First-principles data

Within r2SCAN meta-GGA, intermetallic La<sub>3</sub>RuTl (space group Pnma, #62) is found to have a bulk modulus of 51 GPa.
Within r²SCAN+U, the tin vanadium oxide SnVO<sub>4</sub> (space group Cmmm, #65) is found to have a bulk modulus of 234 GPa.
Within r2SCAN meta-GGA, intermetallic Hf<sub>5</sub>Ru<sub>3</sub> (space group P4/mmm, #123) is found to have a bulk modulus of 171 GPa.
Within r2SCAN meta-GGA, intermetallic HfZrIr (space group Fmmm, #69) is found to have a bulk modulus of 151 GPa.
Experimentally, AgInS2 (chalcopyrite, I-42d) has a bulk modulus of 54.1 GPa. Within r²SCAN+rVV10, AgInS<sub>2</sub> (AIS) (space group P-4m2, #115) is found to have a bulk modulus of 63 GPa.
Within r²SCAN+rVV10, the gallium vanadium oxide Ga<sub>2</sub>V<sub>4</sub>O<sub>9</sub> (space group P-3c1, #165) is found to have a bulk modulus of 232 GPa.
Within r2SCAN meta-GGA, intermetallic ThCu<sub>4</sub>Al<sub>8</sub> (space group I4/mmm, #139) is found to have a bulk modulus of 115 GPa.
Within r2SCAN meta-GGA, intermetallic Sr<sub>2</sub>Rh (space group P-3m1, #164) is found to have a bulk modulus of 15 GPa.
intermetallic Ru<sub>2</sub>Sn (space group Pnma, #62) was studied in r2SCAN meta-GGA, where its bulk modulus equals 221 GPa.
Within r²SCAN+rVV10, the lanthanum silver telluride La<sub>5</sub>AgTe<sub>4</sub> (space group Immm, #71) is found to have a bulk modulus of 58 GPa.
Ti<sub>6</sub>GeN (space group R-3m, #166) was studied in r2SCAN meta-GGA, where its bulk modulus equals 148 GPa.
the palladium zirconium germanide Pd<sub>2</sub>ZrGe (space group P6<sub>3</sub>/mmc, #194) was studied in r2SCAN meta-GGA, where its bulk modulus equals 165 GPa.